Crystal; Space group; Case; Method; Remark; Result
CsLi2Sb; Pmmn; neutral vacant antimony site (Va_Sb), supercell of 32 atoms; AM05; doubtful: the moment doesn't fit the electron count, so bands are partly filled on this k-mesh; "net spin magnetisation per cell 0.625 μ_B; maximum atom-resolved spin moment 0.058 μ_B"
TiNb7; I4/mmm; (100) surface, 9.2 Å film; AM05; doubtful: it includes the strain energy of another functional's geometry; surface energy per unit area 2.34 J/m²